Computed values

TiRuAl2 (F-43m), -1.2% isotropic strain within the (001) plane by PET-MAD-S 1.6 (machine-learned potential) -> E_strain 1.538 meV per atom, average in-plane stress (tensile positive) -1.424 GPa